DFT results

rev-vdW-DF2 run on Al(CH3)2 on the Al-terminated (110) surface of γ-TiAl bearing 7.3 Br atoms per nm², 1.37 nm² cell (remark: the surface itself rearranges; the layer rearranges into a lower form than its reference; the layer has a lower arrangement that the search missed; may include a further rebuilding of the surface) finished: net QTAIM charge on the adsorbate = 0.81 e, adsorption-induced work function change = -0.55 eV, ω_max of the adsorbate (harmonic) = 3020 cm^-1
rev-vdW-DF2 run on atomic H adsorbed on Al/Sc-terminated Al3Sc(111) precovered with 8.6 CH3 per nm², 1.16 nm² cell finished: net QTAIM charge on the adsorbate = -0.77 e, adsorption-induced work function change = 0.05 eV, ω_max of the adsorbate (harmonic) = 1344 cm^-1
rev-vdW-DF2 run on cyclic adsorbate cyclo[CCCH2CHCCHCHCH] on a Rh(100) slab finished: net QTAIM charge on the adsorbate = -0.54 e, ΔWF on adsorption, 1.16 nm² per adsorbate = -0.83 eV, ω_max of the adsorbate (harmonic) = 3040 cm^-1
rev-vdW-DF2 run on Ru(CO)5 adsorbed on Ru(0001) precovered with 7.5 H per nm², 1.59 nm² cell (remark: a ligand is bound by another atom than usual; it may split as it lands) finished: net QTAIM charge on the adsorbate = -1.33 e, adsorption-induced work function change = 0.24 eV
r2SCAN+rVV10 run on SiMe3(NMe2) adsorbed on GaN(0001), with H on three in four of the top Ga atoms, coverage 0.95 per nm², intact (remark: the slab has an unscreened polarization field) finished: net atoms-in-molecules (Bader) charge on the adsorbate = 0.11 e, adsorption-induced change in vacuum level, ΔE_vac = -0.99 eV
rev-vdW-DF2 run on Co(CH3CH(CH3)NCHCNCH(CH3)CH3)(iPr-dad) adsorbed on Co/Si-terminated CoSi2(110), iPr-dad: 1,4-diisopropyl-1,4-diazabutadiene finished: net QTAIM charge on the adsorbate = -2.10 e, ΔWF on adsorption, 1.62 nm² per adsorbate = -1.63 eV, ω_max of the adsorbate (harmonic) = 3066 cm^-1
rev-vdW-DF2 run on N(CH3)2/Si-terminated Mo3Si(110) with an N precoverage of 14.8 nm⁻², 1.35 nm² cell (remark: the surface itself rearranges; the layer rearranges into a lower form than its reference; the layer has a lower arrangement that the search missed; may include a further rebuilding of the surface) finished: net QTAIM charge on the adsorbate = -0.72 e, ω_max of the adsorbate (harmonic) = 3015 cm^-1